Calculated properties

Compound  System  Method  Remark  Thermochemical threshold energy at 0 K [eV]
the gas-phase dissociative ionization e⁻ + In(OH) → In⁺ + OH + 2 e⁻  -  ωB97M-V//ωB97X-D3(BJ)  not checked against measurements  9.76
fragmentation of gaseous TaO(NH2)3 into TaO(NH2)2 and NH2⁻ upon electron capture  -  ωB97M-V//ωB97X-D3(BJ)  not checked against measurements  3.79
polar dissociation of an isolated B2(OH)4 molecule to HOBB(OH)2⁺ and OH⁻ by electron impact  parent molecule: tetrahydroxydiboron  r2SCAN-D4//ωB97X-D3(BJ)  not checked against measurements; a structure keeps a stray imaginary mode  10.79
the gas-phase dissociative ionization e⁻ + P(SH) → P + SH⁺ + 2 e⁻  -  ωB97M-V//ωB97X-D3(BJ)  not checked against measurements; a ground state's spin is unsure  13.18
gas-phase negative ion formation via e⁻ + ZrFCl → ZrCl⁻ + F  -  B2GP-PLYP-D3(BJ)//ωB97X-D3(BJ)  not checked against measurements; spin-contaminated  5.81
the gas-phase ion-pair formation e⁻ + SnCl2(NHMe2) → SnCl2⁻ + HNMe2⁺ + e⁻  -  ωB97M-V//ωB97X-D3(BJ)  not checked against measurements  7.75
reaction TaF4Cl(g) + e⁻ → TaF3Cl⁺(g) + F⁻(g) + e⁻  -  B2GP-PLYP-D3(BJ)//ωB97X-D3(BJ)  not checked against measurements  10.00
ion-pair dissociation of gaseous BO into B⁺ and O⁻ by electron impact  -  B2GP-PLYP-D3(BJ)//ωB97X-D3(BJ)  not checked against measurements  15.40